Li2MgSnS4 (lithium magnesium tin sulfide) (space group I-4, no. 82)
functional: r²SCAN
formation energy: -1.22 eV per atom

C20H26CdN4O12S2 (space group P-1, no. 2)
functional: r²SCAN+rVV10
formation energy: -0.48 eV per atom